DFT results

With RPBE, we obtain for the (010) surface of Sc2Ni2Pb in Cmmm an adsorption energy of H by RPBE of -0.771 eV, an adsorption energy of CO by RPBE of -1.67 eV and an adsorption energy of H less that of CO by RPBE of 0.90 eV.
Calculations on Mg2Au5Al in Pbam with RPBE yield an adsorption energy of H by RPBE of 0.28 eV.
Calculations on the (100) surface of Hf4Fe4Ge7 in I4/mmm with RPBE yield an adsorption energy of H by RPBE of -0.83 eV, an adsorption energy of OH by RPBE of -1.85 eV and an adsorption energy of H less that of OH by RPBE of 1.02 eV.
With RPBE, we obtain for the (112) surface plane of tetragonal Pt₅Sn₂ in P4/mmm an adsorption energy of H by RPBE of -0.65 eV, an adsorption energy of OH by RPBE of 0.41 eV and an adsorption energy of H less that of OH by RPBE of -1.07 eV.
With RPBE, we obtain for the (001) surface plane of tetragonal Gd₂RuGa₄Sn₂ in I4/mmm an adsorption energy of H by RPBE of 0.42 eV, an adsorption energy of CO by RPBE of -0.41 eV and an adsorption energy of H less that of CO by RPBE of 0.83 eV.
With RPBE, we obtain for the (112) surface plane of tetragonal Ni₄AuAl₃ in P4/mmm an adsorption energy of H by RPBE of -0.37 eV.
Calculations on the (011) surface plane of orthorhombic PtSi with RPBE yield an adsorption energy of H by RPBE of -0.62 eV.
Calculations on the (01-15) surface plane of rhombohedral Nd₂Zn₂Te in R-3m with RPBE yield an adsorption energy of H by RPBE of -0.61 eV.